We ran r²SCAN on HSE06 geometries on Cd on Ga's site in wurtzite GaN (P63mc) (charge 0, spin 1/2, about Cs symmetry, nucleus: Ga with 4 N at 1.94 to 1.95 Å, 3.52 Å from the atom with the most spin) (remark: the isotropic part lacks core polarization; in a test radical the isotropic part was over 25% off the all-electron value) and found that its isotropic ⁶⁹Ga hyperfine coupling a is -18.9 MHz and its axial ⁶⁹Ga hyperfine coupling b (A∥ = a + 2b) is 0.51 MHz.

We ran PBEsol on HSE06 geometries on a nearest-neighbor Fe_Ga–In_Ga pair in beta-Ga2O3 (charge 0, spin 5/2, on the Ga site with 6 O at a mean 2.00 Å and the Ga site with 6 O at a mean 2.00 Å, about C1 symmetry, nucleus: Ga with 4 O at 1.82 to 1.85 Å, 3.35 Å from the atom with the most spin) (remark: the isotropic part lacks core polarization) and found that its isotropic ⁶⁹Ga hyperfine coupling a is 12.1 MHz and its axial ⁶⁹Ga hyperfine coupling b (A∥ = a + 2b) is 1.09 MHz.